| Formula | Space group | System | Method | Remark | Result |
|---|---|---|---|---|---|
| transition state in the aqueous oxidation of the Si-H bond of SiH-H on an edge of a ten-atom cage cut from silicon and capped with H, as on a (100) face (a cluster model of silicon) by H2SO5 | - | 3 further explicit waters, etchant at 1 mol/L, its parts already together, one-step oxidation; at this point: Si-O forms, H-O forms, Si-H breaks, O-O breaks and H transfer | B3LYP-D4/C-PCM | - | Si-H distance (bond to the leaving group) 1.582 Å; magnitude of the imaginary frequency 789 cm-1; Si-O distance (forming bond) 2.906 Å; angle between the forming bond and the bond to the leaving group 12 degrees |
| α-cristobalite SiO2(101) with 4.9 single silanols per nm² | - | reaction O-SiH2(NEt2)* + H2O → O-SiH(NEt2)(OH)* + H2 (co-reactant's ligand exchange; following O-H* + SiH2(NEt2)2 → O-SiH2(NEt2)* + HNEt2; the grafted Si is bonded to one O of the surface), 1.63 nm² cell | r²SCAN+rVV10 | charges from the smooth valence density | Bader charge of the reacting Si atom at the transition state 3.02 e |
| aqueous Si-Si bond cleavage of Si(OH)-Si by HF2⁻ plus NH4⁺, ten-atom silicon cage capped with H, corner site, as on the (111) face (cluster model) | - | reactants plus 3 explicit H2O, preformed etchant complex conc. 1 M, associative mechanism | LC-ωPBE-D3(BJ)/SMD//B3LYP-D4 | this method missed its lab check | Gibbs energy barrier at 25 °C (largest rise from the reactants or any minimum reached first) 95.0 kJ/mol; log10 of the Eyring rate per bond in s⁻¹ (25 °C, 1 mol/L of preassociated etchant) -3.8 |
| one Ca atom on free-standing monolayer 1H-MoTe2 with two Te vacancies, one in each face and as close as they can be | - | where it lands, in a periodic sheet of 61 atoms | r²SCAN+rVV10 | - | highest filled level relative to the vacuum (on the atom's side) -4.39 eV; lowest empty level relative to the vacuum (on the atom's side) -3.62 eV |
| La2O3(0001) (hexagonal), starting from the bare surface, with 3.3 O per square nanometre exchanged for 2 F apiece | - | 1.20 nm² slab cell | rev-vdW-DF2//r²SCAN+rVV10 | a rebuilt layer, which a real surface needn't reach | shift of the vacuum level from the unmodified surface (against the potential deep in the slab) -0.36 eV |
| bare Al(111) | - | O atom (in C3NiO3; bonded to C; one of 3 alike) of the adsorbed product of the step Ni(CO)4 → Ni(CO)3* + CO*, coverage 0.91 per nm² | PBEsol ΔSCF on r²SCAN+rVV10 geometries | not checked against measurements; the product may have lower forms | core-level O 1s binding-energy shift (relative to O bonded to C in gaseous Ni(CO)4, after adding the adsorbate-free surface's work function) -3.26 eV |
| isolated Cr adatom at the B-type step (triangular microfacet) on Ir(111) | - | - | r²SCAN+rVV10 | this method missed its lab check on barriers; the search for paths was incomplete; a saddle lies slightly off the traced path | hopping barrier on the upper terrace 0.163 eV; hopping barrier along the step's foot 0.406 eV; barrier for descending the step by a hop, from its upper edge 0.424 eV; Ehrlich-Schwoebel barrier by a hop (descent saddle less terrace saddle) 0.298 eV; barrier for descending the step by exchange, from its upper edge 0.938 eV; Ehrlich-Schwoebel barrier by exchange (descent saddle less terrace saddle) 0.812 eV |
| the reactant complex of the gas-phase insertion Nb(CH3)3Cl2 + SiF2 → Nb(SiClF2)(CH3)3Cl | - | singlet | ωB97X-D3(BJ) | - | entropy at 298 K and 1 bar relative to the separated reactants -148.6 J/(mol K); total Hirshfeld charge on the first reactant's atoms 0.10 e |
| cubic Nb (columbium) | Im-3m | Y on Nb's site at the 1/2⟨111⟩ edge dislocation, b = 1/2⟨111⟩, ξ ∥ ⟨112⟩, (110) glide plane, defect repeated periodically every 8.0 Å along the line | r²SCAN on PBEsol geometries | this method missed its lab check in other metals | binding energy to the dislocation (positive if they attract) 1.16 eV |
| substitutional titanium (Ti_In) near the interface in an amorphous HfO2-on-In3GaZn2O8 stack, both layers amorphous | - | 0.9 Å from interface 2 in a-In3GaZn2O8, coordinated by 6 O | HSE06 | one site in one model; one charge is only metastable; the glass itself may hold the carrier; includes rebonding | vertical level above valence band of amorphous In3GaZn2O8 (charge 0 to +1) 1.82 eV; relaxation energy after the vertical transition (charge 0 to +1) 1.34 eV; mass-weighted displacement ΔQ between the charge states (+1/0) 9.3 amu^½ Å |
| zinc-blende GaAs | F-43m | Zn on Ga's site next to a vacancy of As, net spin 1 μB at charge +1 and 0 μB at charge 0, in a metastable form at charge 0 | HSE06 + one-dimensional multiphonon theory | one charge is never the lowest (negative U); one vibration describes it poorly; such values missed their lab check badly, and real capture can be far faster | direct multiphonon capture cross-section at 300 K (hole capture at charge 0) 1.1e-17 cm²; direct multiphonon capture cross-section at 150 K (hole capture at charge 0) 2.3e-20 cm²; direct multiphonon capture cross-section at 450 K (hole capture at charge 0) 7.6e-17 cm²; direct multiphonon capture coefficient at 300 K (hole capture at charge 0) 1.7e-10 cm³/s; activation energy of the capture cross-section near 300 K (hole capture at charge 0) 0.15 eV |
| gaseous TaF3(OH) | - | name: trifluoro(hydroxo)tantalum | G0W0@ωB97X-D3(BJ)//ωB97X-D3(BJ) | not checked against measurements | binding energy of occupied level 13 (counted from the highest, with levels of like energy grouped) 36.5 eV |
| cubic scandium sesquioxide | - | Au_{Sc}, 24d Wyckoff site with 6 oxygen neighbors, average site–O distance 2.12 Å | DD-RSH-CAM | - | zero phonon line (hole capture at charge -1) 3.75 eV; relaxation energy (hole capture at charge -1) 1.46 eV; mean phonon energy (hole capture at charge -1) 64 meV; lower bound on the Huang Rhys factor (hole capture at charge -1) 22.7; classical barrier to nonradiative capture (hole capture at charge -1) 0.89 eV; emission peak if radiative (hole capture at charge -1) 2.29 eV |
| monoclinic zirconium(IV) oxide | P21/c | iron hopping between interstitial positions, path: the lowest for long-range travel within one plane, charge 0 | PBEsol | the supercell may bias an open shell's anisotropy; not checked against measurements | lowest principal value of the saddle's elastic dipole less the ground state's orientation average (positive if it expands the crystal) -2.2 eV; middle principal value of the saddle's elastic dipole less the ground state's orientation average (positive if it expands the crystal) 14.3 eV; highest principal value of the saddle's elastic dipole less the ground state's orientation average (positive if it expands the crystal) 18.3 eV |
| β-gallium sesquioxide | - | Li_{Ga}-N_{O}, charge +2, spin 1/2, on the Ga site with 4 O at a mean 1.84 Å and the O site with 3 Ga at a mean 1.87 Å, about C1 symmetry, nucleus: Ga with 4 O at 1.83 to 1.88 Å, 5.49 Å from the atom with the most spin | DD-PBE0 on HSE06 geometries | - | quadrupole coupling eQVzz/h of ⁶⁹Ga 14.6 MHz; net spin on the atom (in its Voronoi cell) 0.001 electrons |
| cubic TiC (titanium(IV) carbide) | Fm-3m | vacancy-mediated migration of germanium, substitutional on the C site, paired with V_C | PBEsol on r²SCAN geometries | not checked against measurements; activation energies built on it missed their lab check | migration barrier (in all three dimensions) 2.59 eV; top of the highest hop in which the guest moves (above the lowest guest-vacancy pair) 2.21 eV |